DFT results

The initial uptake of HfCl4 with no inhibitor on bare Cu(111) versus hydroxylated monoclinic HfO2(-111), with 2.3 terminal OH and 2.3 bridging OH per nm² (p_precursor = 10 Pa) was studied in transition-state theory on optB88-vdW//r2SCAN+rVV10 (no better than guessing on published processes) (remark: r2SCAN+rVV10 missed its lab check on sticking probabilities; first steps on ideal surfaces, not a film's selectivity; the limits are for a further step that takes 1 s or no time; this approach missed its lab check on selectivity; uptake on crystalline HfO2 may be too high), where its lower limit of log10 of the uptake rate on Cu(111) over that on crystalline HfO2 (150 °C) equals -8.1, its lower limit of log10 of the uptake rate on Cu(111) over that on crystalline HfO2 (250 °C) equals -9.6, its lower limit of log10 of the uptake rate on Cu(111) over that on crystalline HfO2 (350 °C) equals -10.6, its upper limit of log10 of the uptake rate on Cu(111) over that on crystalline HfO2 (150 °C) equals 0.0, its upper limit of log10 of the uptake rate on Cu(111) over that on crystalline HfO2 (250 °C) equals 0.0 and its upper limit of log10 of the uptake rate on Cu(111) over that on crystalline HfO2 (350 °C) equals 0.0.